Simulation summary

Formula & Symmetry & Case & Theory & Remark & Result \\
\hline
decomposition of adsorbed SiClN(C(CH$_3$)(NCH(CH$_3$)$_2$))(CH(CH$_3$)$_2$) to adsorbed SiN(C(CH$_3$)(NCH(CH$_3$)$_2$))(CH(CH$_3$)$_2$) and an adsorbed chlorine atom on the Co/Si-terminated (110) surface of CoSi$_2$ & - & - & harmonic transition-state theory on rev-vdW-DF2 & this method missed its lab check on barriers; an earlier saddle may be higher; no saddle was found on the path & log10(k$_f$/s⁻¹) at 200 °C 8.5; log10(k$_f$/s⁻¹) at 300 °C 9.5; log10(k$_f$/s⁻¹) at 400 °C 10.2; log10 of the reverse rate coefficient in s⁻¹ per surface site at 300 °C, for unit coverages of the reacting species 4.2 \\
[Ce(C$_3$H$_2$O$_4$)$_2$(OH)(H$_2$O)$_2$]²⁻ anion in water & - & distorted pentagonal bipyramidal, doublet, ligand bound by 4 carboxyl O; ligand, in any protonation state: malonate & ωB97M-V/SMD//B3LYP-D4 with no outer waters & - & Ce partial atomic charge (IAO) 1.29 e; mean intrinsic atomic orbital charge per malonate ligand -1.50 e; IAO charge per coordinated H2O (avg.) 0.11 e; intrinsic atomic orbital (IAO) charge of the hydroxo ligand -0.51 e; most positive IAO partial charge among the hydrogen atoms 0.424 e; spin population on Ce 1.01 \\
B at the Si site near the interface of HfO$_2$/SiO$_2$ on Si$_{0.75}$Ge$_{0.25}$(001) pseudomorphic to Si & - & 7.3 Å into the Si0.75Ge0.25 from interface 1, the upper (001) face of Si0.75Ge0.25 against SiO2 & TASK & one site in one model; shallow levels aren't counted & defect charge q stable over the whole Si$_{0.75}$Ge$_{0.25}$ bandgap -1 e \\
monoclinic cobalt monogermanide & - & averaged over orientations, single crystal with fully diffuse surfaces & PBEsol + a Boltzmann size-effect model & not checked against measurements; its bulk resistivity comes from a calculation that missed its lab check & ρ(295 K) of a square wire, w = h = 5 nm 74.2 μΩ·cm; ρ(295 K) of a square wire, w = h = 10 nm 53.1 μΩ·cm; ρ(295 K) of a square wire, w = h = 20 nm 42.2 μΩ·cm; ρ(295 K) of a square wire, w = h = 50 nm 35.7 μΩ·cm \\
Sc-doped antipolar orthorhombic Pbca HfO$_2$ with 12.5% Sc on the cation sites and 3.12% charge-compensating O vacancies on the O sites & - & clamped to the polar phase's (001) plane at 0% biaxial strain, in its own lowest orientation, one quasi-random Hf28Sc4O62 cell & r2SCAN+rVV10 & - & volume/cation 33.08 Å³; σ$_∥$ (mean in-plane stress, tensile positive) 1.1 GPa \\
Ni2Si & Pnma & dissolved Rh, rich limits set by the pure elements or spontaneous vacancies, ignoring other compounds & optB86b-vdW on r2SCAN geometries & the same calculation in r2SCAN missed its lab check & activation energy for Ni-vacancy-mediated diffusion at equilibrium under Ni-rich conditions, referenced to the most stable site 2.26 eV; Si-rich equilibrium activation enthalpy of diffusion via V_Ni, with its most stable site as the zero of energy 1.46 eV \\
zinc-blende cadmium telluride & - & titanium on the cadmium site, net spin 1 μB at charge +1 and 2 μB at charge 0 & DD-r2SCAN & such barriers missed their lab check, and real ones can be far lower & classical barrier for electron capture at charge state +1 (configuration-coordinate diagram) 0.58 eV; Marcus barrier for electron capture in charge state +1 0.52 eV; classical barrier to hole trapping by the defect in charge state 0, from configuration-coordinate curves 0.29 eV; Marcus-theory energy barrier to hole capture, initial charge 0 0.28 eV \\
CuAu-I ordered InGaAs$_2$ & - & cadmium on the gallium site, an ordered alloy, in its lowest form at each charge & HSE06 & not checked against measurements & lowest principal value of the force dipole tensor at defect charge q = -1, Fermi level at the top of the valence band (positive when it dilates the crystal) 3.5 eV; intermediate principal value of the force dipole tensor (elastic dipole, positive for dilation of the crystal) in the -1 charge state, E$_F$ at the valence band top 3.5 eV; P$_1$ in the -1 charge state for E$_F$ = E$_v$ (elastic dipole principal values ordered P$_1$ ≥ P$_2$ ≥ P$_3$, positive for dilatation of the crystal) 5.2 eV \\
process CH$_3$C(O)OOH + SiH$_2$(NH$_2$)(SiH$_3$) → CH$_3$COOH + SiH$_2$(NH$_2$)(OSiH$_3$) in the aqueous phase & - & undissociated molecules at 1 mol/L in pure water, no explicit solvent & r2SCAN-D4/SMD//B3LYP-D4 & checked against only a few measurements & Gibbs free energy of reaction at 25 °C -515.2 kJ mol⁻¹ \\
cubic gallium arsenide & - & beryllium–oxygen defect pair (Be$_{\mathrm{Ga}}$–O$_{\mathrm{As}}$), charge -1, spin 1/2, about Cs symmetry, nucleus: As with 4 Ga at 2.46 Å, 6.21 Å from the atom with the most spin, mean of 2 alike & DD-PBE0 on HSE06 geometries & this charge is never the stable one & Voronoi atomic spin population ρ 0.017 electrons \\
diamond cubic silicon & Fd$\bar{3}$m, No. 227 & platinum–selenium defect pair (Pt$_{\mathrm{Si}}$–Se$_{\mathrm{Si}}$), net spin 1 μB at charge +1 and 2 μB at charge 0 & r2SCAN & the spin is unsure & mass-weighted structural difference ΔQ = (Σ m$_i$ ΔR_i²)^½ between charge states +1 and 0 1.49 amu^½ Å; maximum displacement of any atom between the q = +1 and q = 0 geometries 0.09 Å \\
niobium carbide & Fm$\bar{3}$m, No. 225 & titanium diffusion by exchange with a vacancy, on Nb's site, paired with a vacancy of Nb & optB86b-vdW on r2SCAN geometries & not checked against measurements & solute–vacancy binding enthalpy at 0 K (positive when the pair is bound) -0.06 eV \\
a-In–Ga–Zn–O with cation ratio In:Ga:Zn = 1:3:6 & - & Ga atom (bonded to 4 O at 1.82 to 1.90 Å), defect-free, quenched sample 7 & r2SCAN & such values missed their lab check; a learned potential made the glass & NQCC C_Q for Ga-71 18.3 MHz; asymmetry η$_Q$ of the quadrupole coupling tensor 0.36 \\
c-indium oxide & - & nitrogen–tungsten defect pair (N$_{\mathrm{O}}$–W$_{\mathrm{In}}$), in its lowest form at each charge & DD-r2SCAN & not checked against measurements & Ω$_{rel}$ for q = +2 with E$_F$ at the valence-band maximum -1.5 Å³; V$_{rel}$ (q = +2, E$_F$ = CBM) 9.9 Å³; (dE_f/dε_∥)_min over orientations, (001) biaxial strain, tension positive, q = +2, E$_F$ = E$_{VBM}$ 2 meV/%; upper bound over defect orientations of the formation energy change per unit tensile biaxial strain in the (001) plane, charge +2, Fermi level at VBM 26 meV/%; minimum ∂E$_{form}$/∂ε over orientations, uniaxial tension along [110] with lateral relaxation, charge state +2, Fermi level at E$_v$ -17 meV/%; max ∂E$_{form}$/∂ε for [110] uniaxial stress, tension positive, maximum taken over orientations, charge state q = +2, ε$_F$ = VBM 18 meV/% \\
a-GaZnO (Ga:Zn = 5:1) & - & Ga atom (bonded to 4 O; 3.15 Å from the defect) at interstitial H (charge +1; as a hydroxyl; nearest metals Ga at 2.3 Å, Ga at 2.4 Å, Ga at 2.7 Å, Ga at 2.9 Å and Ga at 3.1 Å) & HSE06 on r2SCAN geometries & such values missed their lab check; a learned potential made the glass & NQCC C_Q for Ga-71 17.9 MHz \\
regular Al-O bond near the interface of amorphous Al$_2$O$_3$ on monolayer WSe$_2$ & - & 1.8 Å into the amorphous Al2O3 from interface 1, total charge 0, reaction: among the atoms of Al-O + H2, a step that breaks Al-O and H-H and forms Al-H, Al-O and O-H & HSE06+D3(BJ) & one path at one site in one model; a more direct path may be much lower; an end point may not be fully relaxed; not checked against measurements & transition-state energy, E$_{TS}$, with the bare neutral site and H$_2$ in the gas phase as the energy zero 1.82 eV \\
IrAl & Pm$\bar{3}$m, No. 221 & rhodium diffusion by exchange with a vacancy, on Al's site, paired with a vacancy of Al & optB86b-vdW on r2SCAN geometries & not checked against measurements; may not be converged with the cell's size & solute–vacancy binding enthalpy at 0 K (positive when the pair is bound) -0.20 eV \\
a single Sn adatom at an A step (with a square microfacet) of Ag(111) & - & - & transition-state theory on PBEsol with r2SCAN+rVV10's prefactor & the same calculation in r2SCAN+rVV10 missed its lab check on barriers & per-path rate constant for hopping along the foot of the step at 25 °C 6.1e+06 s⁻¹; per-path rate constant for hopping along the foot of the step at 100 °C 7.9e+07 s⁻¹; per-path rate constant for hopping along the foot of the step at 250 °C 1.5e+09 s⁻¹; per-path rate constant for hopping along the foot of the step at 400 °C 7.5e+09 s⁻¹ \\
a 6-atom Nb cluster on α-cristobalite SiO2(101) with 2.4 OSiMe3 and 2.4 OH per nm² & - & lowest form found, unreacted with the surface & HSE06+D3(BJ)//r2SCAN+rVV10 & the same calculation in r2SCAN+rVV10 missed its lab check; may include a change of the surface itself; an atom lies within the surface; rests on an intact structure that is metastable against reacting with the surface & mean adsorption energy per atom relative to free atoms (positive = exothermic) 4.01 eV; energy cost of dividing into two surface-bound clusters with 4 and 2 atoms 5.22 eV \\
potassium tantalate & Pm$\bar{3}$m, No. 221 & cubic perovskite structure, in shear on (001) along [110], other stresses relaxed & PBEsol & - & shear force per unit deformed area at 1.4% shear strain 1.39 GPa; shear force per unit deformed area at 3.5% shear strain 3.48 GPa \\
m-zirconia & - & niobium–yttrium defect pair (Nb$_{\mathrm{Zr}}$–Y$_{\mathrm{Zr}}$), charge -1, spin 1/2, about C1 symmetry, nucleus: Zr with 7 O at 2.05 to 2.28 Å, 3.42 Å from the atom with the most spin & r2SCAN on HSE06 geometries & hardly checked against measurements for such a metal; the isotropic part lacks core polarization; in a test radical the isotropic part was over 25% off the all-electron value & b(⁹¹Zr) (axial hf coupling, A∥ = a + 2b) -0.44 MHz \\
β-Si$_3$N$_4$(0001) with respective NH$_2$ and NH surface densities of 6.0 and 6.0 nm⁻² & - & reaction N-H* + SiH3Me → N-SiH2Me* + H2 (first ligand exchange), 1.50 nm² cell & transition-state theory on HSE06-D3(BJ)//r2SCAN+rVV10 with a CCSD(T) cluster correction & r2SCAN+rVV10 missed its lab check on barriers & log10 surface reaction rate constant (s⁻¹, from the adsorbed state, 300 °C) -1.9; log10 surface reaction rate constant (s⁻¹, from the adsorbed state, 400 °C) 0.0 \\
C_Ga near the Al$_2$O$_3$/GaN(0001) interface & - & 5.9 Å into the GaN from interface 1, the Ga face, (0001), of GaN against Al2O3 & HISS & one site in one model; the same calculation in HSE06 missed its lab check & trap energy E$_T$ − E$_V$ for the +2/+1 transition, with respect to the GaN valence band 0.76 eV; trap energy E$_T$ − E$_V$ for the +1/0 transition, with respect to the GaN valence band 3.49 eV \\
a-InZnO (In:Zn = 1:2) & - & O atom (neighbours In at 2.04 Å (which has 5 O), Zn at 2.06 Å (5 O), Zn at 2.12 Å (4 O), In at 2.13 Å (5 O)), defect-free, quenched sample 2, 1 eV broadening, energy scale calibrated to ZnO's measured peak & r2SCAN with half a core hole & such values missed their lab check; a learned potential made the glass & O K-edge absorption onset at a cross section of 0.25 Mb 531.66 eV; center of mass of the O K-edge XAS spectrum between 528 and 548 eV 538.60 eV; O K-edge XAS peak position (1st of 3 peaks) 533.4 eV; O K-edge absorption peak energy (2nd of 3 peaks) 535.2 eV; O K-edge XAS peak energy E$_{peak}$ (3rd of 3) 542.4 eV \\
a-In–Ga–Zn–O with cation ratio In:Ga:Zn = 4:1:1 & - & O atom (bonded to 3 In and 1 Ga; 2.65 Å from the defect) at interstitial H (charge -1; as H on metal; nearest metals Ga at 1.6 Å, In at 2.0 Å, In at 3.1 Å, In at 3.3 Å and In at 3.4 Å) & r2SCAN & not checked against measurements; a learned potential made the glass; usually not the lowest form at this charge; includes a lasting rearrangement of the glass; without the cell's charged background, about 0.2 eV higher per unit of positive charge; with the core hole its sign may differ & initial-state O 1s binding energy relative to the average for oxygen in the defect-free film 0.56 eV; initial-state O 1s core-level binding energy shift relative to the same atom in the defect-free structure 0.06 eV \\
monoclinic HfO$_2$($\bar{1}$11) ALD starting surface with 2.3 terminal hydroxyls and 2.3 bridging hydroxyls (OH) per nm² & - & reaction O-H* + SiH2(NEt2)2 → O-SiH2(NEt2)* + HNEt2 (first ligand exchange), 1.31 nm² cell & RPBE//r2SCAN+rVV10 & r2SCAN+rVV10 missed its lab check on barriers; a barrierless path may exist; a higher saddle may lie on the way; a lower path may exist; the by-product is still bonded; the reference surface relaxed to a lower form & E$_{rev}$‡, largest minimum-to-saddle rise 0.26 eV \\
GaAlSb2 & P-4m2 & Ti on Al's site, an ordered alloy & DD-RSH-CAM & this method missed its lab check & upper limit of the stable charge-state range 0.00 e; minimum stable charge q$_{min}$ -1 e \\
acid hydrolysis of the V–O bond in the V$_2$O$_5$ cluster model VO(OH)$_2$-OVO(OH)$_2$ by aqueous H$_3$O⁺ & - & 3 further explicit waters, etchant at 1 mol/L, hydrolysis & LC-ωPBE-D3(BJ)/SMD//B3LYP-D4 & this method missed its lab check; the metal has fewer neighbors than in many solids, so may react far more easily than its film; the metal may hold too few waters; ωB97M-V's barriers on metals are below measured ones; forms with a further bridge, which can be much lower, were left out & log10 of the Eyring rate constant per bond (s⁻¹) at 25 °C and 1 M etchant 1.1 \\
low-density a-InGaZnO$_4$ (ρ = 5.53 g/cm³) & - & O atom (bonded to 2 Ga and 1 Zn; 2.62 Å from the defect) at interstitial H (charge -1; as H on metal; nearest metals Ga at 1.5 Å, Ga at 2.7 Å, Ga at 2.8 Å, Ga at 3.2 Å and Zn at 3.3 Å) & r2SCAN & not checked against measurements; a learned potential made the glass; usually not the lowest form at this charge; includes a lasting rearrangement of the glass; without the cell's charged background, about 0.2 eV higher per unit of positive charge; with the core hole its sign may differ & initial-state O 1s binding energy relative to the average for oxygen in the defect-free film -0.07 eV; initial-state O 1s core-level binding energy shift relative to the same atom in the defect-free structure -0.31 eV \\
sinoite (disilicon dinitride oxide) & - & carbon–phosphorus defect pair (C$_{\mathrm{N}}$–P$_{\mathrm{Si}}$), charge -1, spin 1/2, about C1 symmetry, nucleus: C with 1 P at 1.71 Å and 2 Si at 1.77 Å, part of the defect, 1.71 Å from the atom with the most spin & HSE06 & this charge is never the stable one & principal ¹³C hyperfine coupling constant of smallest magnitude 4.81 MHz; middle principal component of the carbon-13 HFC tensor (ordered by magnitude) 5.00 MHz; ¹³C hyperfine principal value A$_{zz}$ (largest in magnitude) 10.1 MHz; core polarisation term of the ¹³C isotropic HFCC -0.97 MHz \\
amorphous form of Ga$_2$O$_3$ & - & Ga atom (bonded to 4 O; 3.70 Å from the defect) at an O vacancy holding one H (charge +1; as H on metal; the missing O was bonded to 3 Ga; nearest metals Ga at 1.8 Å, Ga at 2.2 Å, Ga at 2.3 Å, Ga at 3.1 Å and Ga at 3.6 Å) & r2SCAN & such values missed their lab check; a learned potential made the glass; the sign means little, as η is near 1 & NQCC C_Q for Ga-71 -13.0 MHz; asymmetry η$_Q$ of the quadrupole coupling tensor 0.93 \\
amorphous In-Ga-Zn oxide (In:Ga:Zn = 5:1:6) & - & Zn atom (bonded to 4 O; 3.32 Å from the defect) at an O vacancy with one H 2.7 Å away (charge -1; as H on metal; the missing O was bonded to 1 In and 3 Zn; the metals nearest to the vacant site are Zn at 1.6 Å, Zn at 1.8 Å, In at 2.0 Å, Zn at 2.2 Å and Zn at 3.1 Å) & r2SCAN & such values missed their lab check; a learned potential made the glass; it may ionize in a larger cell; metals trap two of the electrons, and in HSE06 such forms are almost never as stable as charge +1 & C_Q(⁶⁷Zn) 25.1 MHz; asymmetry η$_Q$ of the quadrupole coupling tensor 0.51 \\